Computed values

Compound & Space group & Case & Theory & Remark & Lattice thermal conductivity at room temperature for a defect concentration of 1 × 10¹⁷ cm⁻³ [W m-1 K-1] & Phonon heat conductivity for 1 × 10¹⁸ defects per cubic centimetre at room temperature [W m-1 K-1] & 300 K lattice thermal conductivity at a defect density of 1E19 cm-3 [W m-1 K-1] & kph (300 K, defect conc. 1e20 cm⁻³) [W m-1 K-1] \\
\hline
4H-carborundum & P6₃mc & Hf atom occupying a C lattice site, 4H polytype, C(h) site, neutral, Hf relaxed off-site into an interstitial-vacancy-like configuration, directionally averaged & HSE06 (partly with r2SCAN force constants) + T-matrix and Boltzmann transport & the same calculation in r2SCAN missed its lab check; from a small supercell, whose images affect the defect strongly & 465 & 422 & 277 & 103 \\